{"compound": "hexagonal ordered W0.75Mo0.25Se2", "space_group": "#187", "method": "LAK", "remark": "doubtful: it includes the strain energy of another functional's geometry", "E_form [eV/atom]": -0.52}